Calculated properties

With r²SCAN, we obtain for v_C-Ti_Si in 4H-SiC (most stable configuration of each charge state) (remark: not checked against measurements) a transition level above valence band (+2/+1) of 0.48 eV, a pressure coefficient of the transition level's height above the valence band (+2/+1) of -4 meV/GPa and a pressure coefficient of the transition level's depth below the conduction band (+2/+1) of 6 meV/GPa.
Calculations on the B_i defect in α-quartz SiO2 (spin state with total moment 1 μB for defect charge +2 and 0 μB for defect charge +1, metastable form of the defect at charge +1) with HSE06 (remark: one charge is never the lowest (negative U)) yield a transition level above valence band (+2/+1) of 3.65 eV and a transition level below conduction band (+2/+1) of 4.17 eV.
With DD-r2SCAN, we obtain for H_i-Sn_Hf in monoclinic HfO2 (space group P2_1/c) (total magnetic moment 1 μB for q = -2 and 0 μB for q = -3) (remark: one charge is never the lowest (negative U); the pair isn't bound at some charges) a transition level above valence band (-2/-3) of 4.89 eV and a transition level below conduction band (-2/-3) of 1.69 eV.
With DD-RSH-CAM + a hydrogenic model with r2SCAN's band mass, we obtain for the Zn_i defect in rutile GeO2 (remark: a lower state may be missing; the host's gap may be too wide; this method missed its lab check) a transition level above valence band (+2/+1) of 5.11 eV, a transition level below conduction band (+2/+1) of 0.09 eV, a transition level above valence band (+1/0) of 5.17 eV and a transition level below conduction band (+1/0) of 0.02 eV.